Computed values

With HSE, we obtain for Sc replacing Ca in CaCuF5 [C2/c, no. 15] (1 out of 4) (remark: not the ground state) a substitution energy E_sub of -3.48 eV.